DFT results

DFT (r2SCAN) predicts that Na3Mn2NpS6 (C2/m) has a density of states at the Fermi energy including spin-orbit interaction of 0.39 per eV per atom. r2SCAN+rVV10 gives CsRb2LiBr4 (Cmcm) a hole effective mass along a of 2.1 mₑ and an effective hole mass parallel to b of 38 mₑ.